{"compound": "Mo6 Ti1 W4 Zr1", "space_group": "C2/m, #12", "system": "cell parameters taken from ZrTiV4Mo6", "method": "PET-OMat-S (machine-learned potential)", "lowest optical phonon frequency at Γ (imaginary shown as negative) [cm⁻¹]": 129.0}